crystal; functional; vibrational zero-point energy change accompanying adsorption [eV]; net charge of the adsorbed species by Bader analysis [e]; ΔWF on adsorption, 1.25 nm² per adsorbate [eV]; ω_max of the adsorbate (harmonic) [1/cm]
SiBr2I2–MoSi2(110) adsorption system (tetragonal substrate, molybdenum/silicon surface termination); rev-vdW-DF2; -0.01; -0.69; 0.58; 372